First-principles data

Formula, Space group, Theory, Remark, Result
CdNpF6, Fm-3m, r2SCAN+U, -, size of the spin moment per neptunium atom with spin-orbit interaction included 2.46 Bohr magnetons; total spin magnetic moment with spin-orbit coupling 2.87 μB per formula unit
BaIrTeO6, P312, DFT (r2SCAN), -, "hole effective mass in the ab plane 5.1 m0; c-axis hole mass mh,c 10 m0"
NaCuHfSe3, Pnma, DFT (r2SCAN), -, average QTAIM charge of Na 0.88 e; average QTAIM charge of Cu 0.30 e; average QTAIM charge of Hf 2.08 e; average QTAIM charge of Se -1.08 e
Cs3TlIn2I6, C2/m, r2SCAN+rVV10, -, n(Cs 5p) per atom summed over filled states 6.0; occupied Cs 5p band center relative to the valence band maximum -7.99 eV; n(Tl 6s) per atom summed over filled states 2.0; occupied Tl 6s band center relative to the valence band maximum -4.19 eV; n(Tl 6p) per atom summed over filled states 0.9; n(In 5s) per atom summed over filled states 2.0
PbS2, Pnnm, r2SCAN+rVV10, elastically unstable, C44 -1.6 GPa; C55 4.6 GPa; C66 11.0 GPa
Cs2KUCl6, Fm-3m, r2SCAN+U, -, mean atoms-in-molecules (AIM) basin volume for Cs 45.1 Å^3; mean atoms-in-molecules (AIM) basin volume for K 19.5 Å^3; mean atoms-in-molecules (AIM) basin volume for U 21.2 Å^3; mean atoms-in-molecules (AIM) basin volume for Cl 39.1 Å^3
Ba2PtS3, Immm, r2SCAN+rVV10, -, optical reflectivity R at 450 nm 18 %; optical reflectivity R at 550 nm 22 %; optical reflectivity R at 633 nm 27 %; optical reflectivity R at 650 nm 28 %
InHfNbO6, P-31c, DFT (r2SCAN), -, slope of Eg versus pressure 12.7 meV/GPa; computed band gap volume deformation potential -2.13 eV; computed derivative of the smallest direct gap with respect to ln V -2.95 eV; bulk modulus 167 GPa